Calculated properties

When PdAl [R-3m] is calculated with r²SCAN, the C13 is 104.4 GPa, the C33 is 333.4 GPa, the C44 is 57.54 GPa, the Hill-averaged Poisson ratio is 0.335, the aggregate compressional wave velocity V_P is 5.562 km s⁻¹ and the v_t (polycrystal) is 2.768 km s⁻¹.

We ran GGA-PBEsol on Na3AsS3 [R3c] and found that its C13 is 15.93 GPa, its C33 is 25.15 GPa, its C44 is 15.04 GPa, its Hill-averaged Poisson ratio is 0.266, its aggregate compressional wave velocity V_P is 4.010 km s⁻¹ and its v_t (polycrystal) is 2.264 km s⁻¹.

When ordered Hg0.5Zn0.5S [P3m1] is calculated with GGA-PBE, the C13 is 39.65 GPa, the C33 is 115.0 GPa, the C44 is 19.30 GPa, the Hill-averaged Poisson ratio is 0.334, the aggregate compressional wave velocity V_P is 3.841 km s⁻¹ and the v_t (polycrystal) is 1.916 km s⁻¹.

When ScGaN2 [R-3m] is calculated with r2SCAN+rVV10, the C13 is 102.8 GPa, the C33 is 463.2 GPa, the C44 is 95.94 GPa, the Hill-averaged Poisson ratio is 0.282, the aggregate compressional wave velocity V_P is 8.204 km s⁻¹ and the v_t (polycrystal) is 4.524 km s⁻¹.

We ran LDA on WTiSi2 [P-6m2] and found that its C13 is 158.6 GPa, its C33 is 361.9 GPa, its C44 is 148.8 GPa, its Hill-averaged Poisson ratio is 0.295, its aggregate compressional wave velocity V_P is 6.082 km s⁻¹ and its v_t (polycrystal) is 3.279 km s⁻¹.

When InAlS3 [P63/mmc] is calculated with LDA, the C13 is 50.66 GPa, the C33 is 173.3 GPa, the C44 is 46.41 GPa, the Hill-averaged Poisson ratio is 0.328, the aggregate compressional wave velocity V_P is 5.850 km s⁻¹ and the v_t (polycrystal) is 2.957 km s⁻¹.

We ran GGA-PBE on CdHgZn2S4 [P3m1] and found that its C13 is 39.64 GPa, its C33 is 113.1 GPa, its C44 is 18.70 GPa, its Hill-averaged Poisson ratio is 0.335, its aggregate compressional wave velocity V_P is 4.138 km s⁻¹ and its v_t (polycrystal) is 2.063 km s⁻¹.

We ran GGA-PBE on In2AlPAs2 [I-4m2] and found that its C13 is 43.80 GPa, its C33 is 85.87 GPa, its C44 is 41.26 GPa, its Hill-averaged Poisson ratio is 0.269, its estimated Vickers hardness (empirical correlation) is 4.791 GPa and its aggregate compressional wave velocity V_P is 4.676 km s⁻¹.

We ran PBE+D3(BJ) on BiSbCl3I3 [P3] and found that its C13 is 3.15 GPa, its C33 is 14.44 GPa, its C44 is 3.20 GPa and its Hill-averaged Poisson ratio is 0.269.

When Zn2AsI [R3m] is calculated with vdW-DF-C09, the C13 is 17.67 GPa, the C33 is 55.51 GPa, the C44 is 6.24 GPa, the Hill-averaged Poisson ratio is 0.344, the aggregate compressional wave velocity V_P is 3.390 km s⁻¹ and the v_t (polycrystal) is 1.652 km s⁻¹.

When ZrPI [P3m1] is calculated with LDA, the C13 is 9.15 GPa, the C33 is 52.87 GPa, the C44 is 15.35 GPa and the Hill-averaged Poisson ratio is 0.208.

We ran GGA-PBEsol on Hf3Si3N8 [R3] and found that its C13 is 85.79 GPa, its C33 is 373.1 GPa, its C44 is 72.79 GPa, its Hill-averaged Poisson ratio is 0.295, its aggregate compressional wave velocity V_P is 5.886 km s⁻¹ and its v_t (polycrystal) is 3.175 km s⁻¹.